Computed values

[MACE-MPA-0 (machine-learned potential)] InAg₃Au (space group R3m), Pb substitutional on In (Pb_In), 1 in 7: ΔE_sub = 0.51 eV